Computed values

| compound | space group | functional | energy separation ΔE to the next valence band [eV] |
|---|---|---|---|
| RbNaHfCl6 | P-31c, No. 163 | r2SCAN+rVV10 | 0.00 |